Simulation summary

Within r2SCAN, monoclinic CuAgGeS2Te (#8) is found to have an E_form of -0.3 eV per atom.
Within r2SCAN, CaF2-type NiSi2 (+1.5% biaxial strain in the (110) plane) is found to have a lowest Γ-point phonon frequency excluding acoustic modes (imaginary reported as negative) of 293.7 1/cm.